First-principles data

With PBEsol+SOC, we obtain for CeIrAl4Ga2 in P4/mmm (at 3 GPa) a density of states within about 0.2 eV of the Fermi level of 1.172 states/eV per atom.
Calculations on TaTi<sub>2</sub>S<sub>2</sub>Se<sub>4</sub> in P3m1 with DFT-LDA yield a density of states within about 0.2 eV of the Fermi level of 0.467 states/eV per atom.
Calculations on nickel antimonide (Ni<sub>3</sub>Sb<sub>2</sub>) in Ibam ((001)-plane biaxial strain: +2%, cell clamped out of plane) with r²SCAN yield a density of states within about 0.2 eV of the Fermi level of 0.454 states/eV per atom, an energy relative to the unstrained cell of 9.668 meV/atom and a mean in-plane stress, positive in tension of 4.593 GPa.
Calculations on MoSi<sub>4</sub>C<sub>5</sub> in R3m (under biaxial strain of +0.5% in the (0001) plane) with r²SCAN yield a density of states within about 0.2 eV of the Fermi level of 0.127 states/eV per atom, an energy relative to the unstrained cell of 0.920 meV/atom and a mean in-plane stress, positive in tension of 2.827 GPa.
With r²SCAN, we obtain for Ni2Al3 in P-3m1 (on the lattice of Rh2Al3) a density of states within about 0.2 eV of the Fermi level of 0.257 states/eV per atom, a shear modulus (Hill average) of 72.57 GPa, a Young's modulus (Hill average) of 168.0 GPa, an elastic constant C11 of 175.7 GPa, an elastic constant C12 of 39.07 GPa and an elastic constant C13 of 30.27 GPa. In the lab, unstrained Ni2Al3 (P-3m1) shows a Young's modulus of 224 GPa.
Calculations on Mg<sub>3</sub>Pd<sub>4</sub>Al<sub>2</sub> intermetallic in P-3m1 (at the lattice parameters of Mg<sub>3</sub>Pd<sub>4</sub>Hg<sub>2</sub>) with optB86b-vdW (remark: doubtful) yield a density of states within about 0.2 eV of the Fermi level of 0.378 states/eV per atom.
Calculations on Ta<sub>2</sub>WMo<sub>6</sub> intermetallic in C2/m with HSE12s yield a density of states within about 0.2 eV of the Fermi level of 0.392 states/eV per atom.
Calculations on TiPt5P in P4/mmm (+1% biaxial strain in the (001) plane) with OFR2 yield a density of states within about 0.2 eV of the Fermi level of 0.623 states/eV per atom, an energy relative to the unstrained cell of 3.113 meV/atom and a mean in-plane stress, positive in tension of 3.063 GPa.
Calculations on Ru3Ni2Cu in P4mm with GGA-PBEsol yield a density of states within about 0.2 eV of the Fermi level of 1.211 states/eV per atom.
Calculations on FeCoNi<sub>6</sub> intermetallic in P4/mmm with PBEsol+SOC yield a density of states within about 0.2 eV of the Fermi level of 1.380 states/eV per atom, a largest spin moment on one atom of 2.783 μB and a largest orbital moment on one atom, in size of 0.111 μB.
With optB86b-vdW, we obtain for barium cobalt carbide (Ba<sub>3</sub>CoC<sub>4</sub>) in C2/m a density of states within about 0.2 eV of the Fermi level of 0.434 states/eV per atom.
Calculations on VPt<sub>2</sub>Se<sub>3</sub>Te<sub>3</sub> in P3m1 with r2SCAN+D3(BJ) yield a density of states within about 0.2 eV of the Fermi level of 0.393 states/eV per atom, a spin polarisation near the Fermi level of 56.14 % and a largest spin moment on one atom of 1.953 μB.